Calculated properties

crystal	symmetry	case	functional	remark	conductivity relative to bulk at the same constant relaxation time
AlMo₃	Pm3̄n, No. 223	freestanding 0.19-nm-thick (100)-oriented thin film, 1 atomic layer, both faces Al/Mo-terminated, T = 300 K, current along the less conductive in-plane <100> axis	RPBE on rescaled r2SCAN geometries	not checked against measurements; functionals differ widely on its moments	1.13